{"formula": "Rb2S3", "sg": "Cmc21", "xc": "DFT (LDA)", "TDDFT absorption depth at 30.4 nm [nm]": 69.0, "TDDFT absorption depth at 58.4 nm [nm]": 10.2, "30.4 nm reflectivity calculated with time-dependent DFT [%]": 0.42, "58.4 nm reflectivity calculated with time-dependent DFT [%]": 7.4, "α⁻¹(30.4 nm)/α⁻¹(58.4 nm)": 6.7}
{"formula": "Sc3SiS2", "sg": "#71", "xc": "phonons alone in r2SCAN, at 300 K", "mean free path of conduction electrons at 300 K with the r2SCAN meta-GGA [nm]": 11.0}
{"formula": "RuRhAl2", "sg": "#225", "xc": "DFT-r2SCAN", "volume [Å³/atom]": 13.2}
{"formula": "KScP2O7", "sg": "R3", "xc": "DFT-r2SCAN", "magnetization M [μB/atom]": 0.00}
{"formula": "TlCrS2", "sg": "#160", "xc": "DFT-HSE06", "theoretical VBM–CBM gap [eV]": 0.36}
{"formula": "LaPS", "sg": "#62", "xc": "DFT-r2SCAN", "formation energy [eV/atom]": -1.90}
{"formula": "Li2SrBi2", "sg": "#129", "xc": "r2SCAN+rVV10", "magnetization M [μB/atom]": 0.00}
{"formula": "Mg2AlSbTe2", "sg": "#44", "xc": "DFT-HSE06", "theoretical VBM–CBM gap [eV]": 2.71}